compound; method; remark; energy barrier for the surface reaction from the adsorbed initial state [eV]
bond scission of adsorbed CHCHC(O)CHCHC that gives CCHCHC(O)CHC* and H* on molybdenum (110); rev-vdW-DF2; this method missed its lab check; 0.74